At the LAK level, Hf2SnSiO8 (space group I-4m2) (remark: doubtful: the cell and its end members may not have kept one structure) shows an energy of mixing from HfSiO4 and HfSnO4 in the I41/amd structure of 33.33 meV/atom.